DFT results

perovskite-phase BaTiO₃ with La occupying 4 of the Ba sites and Sc occupying 4 of the Ti sites in 8 formula units, one SQS, cell shape and volume relaxed to zero stress, space group Cc; r2SCAN+rVV10 (remark: not checked against measurements); fractional contribution of oxygen to the valence band edge 0.94; normalized projection of the CBM onto Ti atoms 0.82; normalized projection of the CBM onto O atoms 0.10
perovskite-phase CaTiO₃ with Sr occupying 2 of the Ca sites and Zr occupying 2 of the Ti sites in 8 formula units, one SQS, cell shape and volume relaxed to zero stress, space group Cc; r2SCAN+rVV10 (remark: not checked against measurements); fractional contribution of oxygen to the valence band edge 0.95; normalized projection of the CBM onto Ti atoms 0.85; normalized projection of the CBM onto Zr atoms 0.06; normalized projection of the CBM onto O atoms 0.05
a (110) superlattice of perovskite SrZrO3 and BaZrO3, 1 and 1 cation planes in turn, stress-free, space group P42/nmc; r2SCAN+rVV10 (remark: not checked against measurements); fractional contribution of oxygen to the valence band edge 0.97; normalized projection of the CBM onto Zr atoms 0.87; normalized projection of the CBM onto Sr atoms 0.06
perovskite-phase BaTiO₃ with 1 gallium and 1 tantalum co-substituted for titanium in every 8 formula units, stress-free Cm structure, most stable atomic arrangement found; r2SCAN+rVV10 (remark: not checked against measurements); fractional contribution of oxygen to the valence band edge 0.99; normalized projection of the CBM onto Ti atoms 0.78; normalized projection of the CBM onto Ta atoms 0.14; normalized projection of the CBM onto O atoms 0.07
perovskite SrTiO3 with 1 Bi for Sr and 1 Sc for Ti in 8 formula units, one quasi-random cell, stress-free, space group R3; r2SCAN+rVV10 (remark: not checked against measurements); fractional contribution of oxygen to the valence band edge 0.97; normalized projection of the CBM onto Ti atoms 0.90; normalized projection of the CBM onto O atoms 0.08
1 B_Mg + 1 Li_Mg in 16-formula-unit rock-salt MgO, stress-free Cm structure, most stable atomic arrangement found; r2SCAN+rVV10 (remark: not checked against measurements); fractional contribution of oxygen to the valence band edge 0.97; normalized projection of the CBM onto O atoms 0.49; normalized projection of the CBM onto Mg atoms 0.41; normalized projection of the CBM onto B atoms 0.09